Mg4HfZrTi2O12 (R3) by TPSS (remark: doubtful: it includes the strain energy of another functional's geometry) → mixing energy relative to Mg2ZrTiO6 and Mg2HfTiO6 in the R3 structure 0.473 meV atom⁻¹